Simulation summary

the RPA on formation and cohesion (on r2SCAN's orbitals) predicts that rhombohedral AuHgIn (R-3m) (remark: from fcc In) has a compound formation energy from RPA total energies of -0.10 eV/atom.